PBEsol predicts that NbGa3 (I4/mmm) (after r2SCAN structural relaxation) has a Fermi velocity averaged over the Fermi surface of 4.87 ×10⁵ m/s.